First-principles data

compound	symmetry	theory	remark	energy of formation [eV/atom]
MgHfPt2Sb2	I-42d	HSE06	doubtful: it includes the strain energy of another functional's geometry	-1.06
BaPbSrCaTe4	P2/m	TM	-	-1.40
Cd3HgS3Te	Pmm2	PET-MAD-S 1.6 (machine-learned potential)	-	-0.62
ZrTi$_4$Ir	C2/m	BEEF-vdW	doubtful: it includes the strain energy of another functional's geometry	-0.35
Pt$_4$Au$_5$	I4/mmm	AM05	doubtful: it includes the strain energy of another functional's geometry	0.08
Ba$_2$Ga$_2$O$_5$	C2/m	MACE-MPA-0 (machine-learned potential)	-	-2.34
MgHg$_4$STe$_4$	I-4m2	SG4	doubtful: it includes the strain energy of another functional's geometry	-0.22
ZrV2Ru3	P4/mmm	LDA	doubtful: it includes the strain energy of another functional's geometry	-0.32
Ni$_4$Cu$_3$	I4/mmm	r2SCAN	-	0.04
Ag$_3$VTe$_4$	P-43m	r2SCAN	-	-0.20
Ta$_4$CoAl	P4/mcc	r2SCAN	-	-0.20
Ga2PSb	Pmn21	SCAN	doubtful: it includes the strain energy of another functional's geometry	-0.24
ZnIn$_2$Se$_2$S$_2$	Cmm2	LDA	-	-0.64
ZnGaSnSb$_3$	Imm2	BEEF-vdW	doubtful: it includes the strain energy of another functional's geometry	-0.05
Pb$_2$SiGeO$_6$	Fm-3m	HSE06	-	-1.60
YPtAg$_2$	I4/mmm	r2SCAN+SOC	-	-0.58
PtCuAl$_4$	C2/m	HSE06	doubtful: it includes the strain energy of another functional's geometry	-0.59
TlInSe	C2/m	r2SCAN	-	-0.42
CaTl2Br4	C2/m	r2SCAN	-	-1.66
MgZnTe$_2$	Pna2$_1$	OFR2	doubtful: it includes the strain energy of another functional's geometry	-0.69
NbPt$_6$Ni$_2$	C2/m	r2SCAN	-	-0.35
RbKMn$_2$F$_6$	I-42m	PBEsol	not the ground state	-2.53
YCo$_2$Si$_2$	I4/mmm	SCAN+rVV10	doubtful: it includes the strain energy of another functional's geometry	-0.82
Mg$_2$GeO$_4$	R-3	SevenNet-l3i5 (machine-learned potential)	-	-2.32
MgZrTiO5	C2/m	LAK	doubtful: it includes the strain energy of another functional's geometry	-3.44
Mg$_2$Ge$_2$PSbAs$_2$	C2	PBEsol+D3	-	-0.19
Co$_2$Pd$_2$PtMn$_4$	C2/m	optB88-vdW	doubtful: it includes the strain energy of another functional's geometry	0.05
Sc3Ir2Zn	P4/mmm	HSE06	doubtful: it includes the strain energy of another functional's geometry	-0.97
In$_2$Ga$_3$N$_3$As$_2$	Cm	r2SCAN+D3(BJ)-ATM	-	-0.21
K$_2$AlF$_6$	P-3m1	SG4	doubtful: it includes the strain energy of another functional's geometry	-2.76
CdInGaGeN$_4$	I-4	LDA	doubtful: it includes the strain energy of another functional's geometry	-0.32
Nb3Rh	Fm-3m	r2SCAN	-	-0.24